First-principles data

compound, symmetry, system, functional, remark, result
amorphous InGaZnO₄ quenched at 270 K/ps, -, "Zn atom (bonded to 4 O at 1.92 to 2.09 Å), quenched sample no. 2, free of defects", HSE06 on r2SCAN geometries, "such values missed their lab check; a learned potential made the glass; the sign means little, as η is near 1", ⁶⁷Zn quadrupole coupling constant (C_Q) -24.1 MHz
Si(100)-(2×1) surface with every surface dimer terminated by one Cl per atom, -, "etch step (*Ge)SiCl3 + Cl(g) → *Ge• + SiCl4(g) (Cl• breaking the last Si-Ge back bond, from the Si side; once the site has reacted with 2 Cl2; Ge in place of two of the site's Si neighbours), A = 1.18 nm² per surface cell", HSE06-D3(BJ)//r2SCAN+rVV10 with a CCSD(T) cluster correction, this method missed its lab check on barriers; includes the strain of a crowded layer; semilocal DFT tends to lower or remove radicals' barriers; without the halogen atom's spin-orbit coupling, transition-state energy vs. reactants at infinite separation 0.46 eV
I⁺ fragment ion production via e⁻ + WI₂ → WI + I⁺ + 2e⁻ in the gas phase, -, -, CCSD(T)//ωB97X-D3(BJ), "not checked against measurements; includes a large, rough spin-orbit shift", thermochemical onset at 0 K 13.40 eV
rhombohedral YOF, R3̄m, "C_F, dopant-favourable growth limit, (Δμ_C, Δμ_F) = (0, -5.77) eV with respect to the elements", r2SCAN with HSE06 band edges, not checked against measurements, "E_f(q = +3, EF = E_VBM) -4.91 eV; E_f(q = +2, EF = E_VBM) -1.73 eV; E_f(q = +1, EF = E_VBM) 1.34 eV; E_f(q = 0, EF = E_VBM) 5.35 eV; E_f(q = -1, EF = E_VBM) 8.99 eV; E_f(q = -2, EF = E_VBM) 13.40 eV"
"unsupported w-ZnO(0001) film (P6_3mc, 7 cation layers)", -, bare surfaces, r2SCAN+rVV10, not checked against measurements, average Bader charge per cation in cation layer 7 from the P+ surface 1.34 e
iodine–tantalum neutral-atom pair in isolation, -, best candidate found for the electronic ground state, scalar-relativistic r2SCAN, -, E(next) − E(lowest) for the electron configurations found at R = 0.45 Å 0.85 eV; E(next) − E(lowest) for the electron configurations found at R = 0.5 Å 0.88 eV; E(next) − E(lowest) for the electron configurations found at R = 1.3 Å 0.29 eV; E(next) − E(lowest) for the electron configurations found at R = 1.4 Å 0.29 eV; E(next) − E(lowest) for the electron configurations found at R = 1.5 Å 0.39 eV; E(next) − E(lowest) for the electron configurations found at R = 1.6 Å 0.54 eV
amorphous In-Ga-Zn-O (In:Ga:Zn = 1:4:1), -, "In atom (neighbours O at 2.08, 2.13, 2.15, 2.25 and 2.27 Å; nearest metal Ga at 2.85 Å; 2.31 Å from the defect) at an O vacancy (charge +1; the missing O was bonded to 1 In, 2 Ga and 1 Zn; nearest metals Ga at 1.8 Å, In at 2.3 Å, Zn at 2.7 Å, Ga at 2.8 Å and Zn at 3.2 Å)", LAK on r2SCAN geometries, not checked against measurements; a learned potential made the glass; the isotropic part lacks core polarization; this form is never the stable one in HSE06, isotropic hyperfine interaction with the indium-115 nucleus 907 MHz; ¹¹⁵In hyperfine interaction along the principal axis of weakest coupling 869 MHz; principal ¹¹⁵In hyperfine coupling constant of intermediate magnitude 872 MHz; ¹¹⁵In HFCC (largest-magnitude principal component) 980 MHz
a-HfO₂ with a surface OH coverage of 6.7 per nm², -, "reaction O-H* + HfCp(NMe2)3 → O-Hf(C5H5)(NMe2)2* + HNMe2 (HfCp(NMe2)3 = (cyclopentadienyl)tris(dimethylamido)hafnium) at a full inhibitor layer of pyrrole (bound by pyrrole + OH* → C4H4N* + H2O; 3.3 per nm²), slab cell with a surface area of 1.19 nm²", rev-vdW-DF2//r2SCAN+rVV10, not checked against measurements; one patch of a glass that a learned potential made, "ETS − E(separated reactants) 0.67 eV; energy barrier with respect to the adsorbed state 1.54 eV; ΔETS = ETS(with inhibitor) − ETS(without inhibitor), best site on each surface 2.07 eV"
CsCl-type LuPd, Pm3̄m, "(110) single crystal, in-plane transport perpendicular to [001], fully diffuse surface scattering (p = 0)", r2SCAN + a Boltzmann size-effect model, not checked against measurements; its bulk resistivity comes from a calculation that missed its lab check, square-wire resistivity at 295 K and 5 nm linewidth 24.8 μΩ-cm; square-wire resistivity at 295 K and 10 nm linewidth 16.1 μΩ-cm; square-wire resistivity at 295 K and 20 nm linewidth 11.7 μΩ-cm
"polar orthorhombic HfO₂ containing Zr on 75% of the cation sites in a planar arrangement, adjacent cation planes normal to the b axis being filled in turn", -, "σ = 0, Zr₂₄Hf₈O₆₄ supercell", r2SCAN+rVV10, -, lattice constant a 5.260 angstrom; lattice constant b 5.051 angstrom; c-axis length 5.073 angstrom
wurtzite AlN with In on 16.7% of the cation sites and Gd on 16.7% of the cation sites, -, "stress-free, one quasi-random Al32In8Gd8N48 cell", DFT-LDA, the same calculation in HSE06 missed its lab check; 4f levels left out, computed energy band gap (counting any defect levels) 2.2 eV
interstitial H in a non-crystalline In-Ga-Zn mixed oxide (In:Ga:Zn = 3:1:2 by moles of metal), -, "EF at the CBM, referenced to ½H₂", DD-PBE0, "a learned potential made the glass; not checked against measurements; some of its traps are shallow in r2SCAN, and may ionise in a larger cell", "σ(E_f) over sites, q = -1 0.48 eV"
gas-phase reaction SbF2 → SbF + F, -, -, a collision-limit estimate on PBE0-D3(BJ), not checked against measurements, upper bound on log10(k∞/s⁻¹) at 200 °C -31.8; upper bound on log10(k∞/s⁻¹) at 300 °C -23.5; upper bound on log10(k∞/s⁻¹) at 400 °C -17.6
gas-phase dissociative ionization e⁻ + PhNO2 → C6H4NO2 (SMILES O=[N+]([O-])c1[c]cccc1) + H⁺ + 2 e⁻, -, parent molecule: nitrobenzene, PBE0-D3(BJ)//ωB97X-D3(BJ), -, thermochemical onset at 0 K 18.41 eV
beta-Si₃N₄, -, "P_Si-B_Si, lowest-energy configuration for each charge state", DD-r2SCAN, the supercell may bias an open shell's anisotropy; not checked against measurements, "change in formation energy per unit tensile biaxial strain in the (001) plane for charge state +1 with the Fermi level at the valence band maximum 169 meV/%; rate of change of the formation energy with uniaxial-stress tensile strain along [100], q = +1, Fermi energy at the valence band edge, lowest value over orientations 42 meV/%; maximum strain derivative of the defect formation energy over orientations, uniaxial tension along [100], charge state +1, Fermi level at the VBM 56 meV/%"
gas-phase reaction ZrCp2Cl2 + NH3 → ZrCpCl2(NH2) + CpH, -, -, transition-state theory on ωB97M-V//PBE0-D3(BJ), not checked against measurements; the barrier from the reactants' complex may be much higher, log10 k_eff (s⁻¹) per molecule at 100 Pa co-reactant pressure and 200 °C -13.5; log10 k_eff (s⁻¹) per molecule at 100 Pa co-reactant pressure and 300 °C -10.7; log10 k_eff (s⁻¹) per molecule at 100 Pa co-reactant pressure and 400 °C -8.7